Simulation summary

When IrPt2 in C2/m is calculated with WC, the electronic density of states near the Fermi level (within about 0.4 eV) is 1.439 states/eV per atom. We ran PET-OMAD-S (machine-learned potential) on ZnIrHfMg in #216 and found that its isotropic shear modulus μ (Hill approximation) is 46.06 GPa, its E_Hill is 124.4 GPa, its C11 is 169.1 GPa, its C12 is 123.9 GPa, its C44 is 73.93 GPa and its Poisson's ratio (Voigt–Reuss–Hill average) is 0.351. When LiAgGa2Te4 in I-4 (+3.6% uniaxial strain along [110]) is calculated with GGA-PBEsol, the volume per atom is 29.8 Å³/atom. When Be2CdZnSe4 in R3m is calculated with MS-PBEl, the directionally averaged hole effective mass (harmonic mean) is 0.474 m_e. We ran GGA-PBEsol on AuWTi₂ in #40 and found that its lowest optical-branch frequency at the BZ center (negative for an imaginary mode) is 75.50 cm⁻¹, its electron-phonon mass enhancement parameter λ is 0.451 and its electron mean free path (EMFP) at 300 K is 3.123 nm. We ran HSE on CoIrRuNb in #47 (at 6 GPa) and found that its lowest optical-branch frequency at the BZ center (negative for an imaginary mode) is 158.8 cm⁻¹. We ran r²SCAN on ZnMgSe₂ in #31 and found that its volume per atom is 22.7 Å³/atom. When CuGe₂Sb₃ in #8 is calculated with SOGGA, the electronic density of states near the Fermi level (within about 0.4 eV) is 0.204 states/eV per atom.